First-principles data

BaBr<sub>2</sub>Pb<sub>2</sub>Sr (R-3m, rhombohedral), 2 + 2 superlattice by r2SCAN => cell volume per atom 37 Å³ per atom